Simulation summary

Q: What does DFT-PBEsol give for the band of the bend of SiH bonded to three Si (4 modes per cell) at the reacting site after the step Cl* + H* → HCl(g) (at two bonded surface atoms (Si-Cl and Si-H)) on otherwise hydrogen-terminated Si(110) surface (1.3 nm² cell) (remark: the product may have lower forms)?
A: The harmonic wavenumber (intensity-weighted mean) is 590 cm-1.